DFT results

According to r2SCAN+rVV10, the reaction Ru(tmm)(CO)3 → Ru(tmm)(CO)2* + CO (Ru(tmm)(CO)3 = tricarbonyl(trimethylenemethane)ruthenium) at a full inhibitor layer of aniline (bound by aniline → C6H6N* + H*; 1.4 per nm²), less one molecule per cell, on dehydrated a-SiO2 (1.4 free OH nm⁻², strained and exposed Si) (in-plane cell area 1.45 nm²) (remark: an unconfirmed saddle; one patch of a glass that a learned potential made; the slab has a lower form) has a net Bader charge of the reacting O atom at the TS of -1.67 e, a net Bader charge of the reacting Ru atom at the TS of 0.83 e and a net Bader charge of the reacting C atom at the TS of 1.12 e.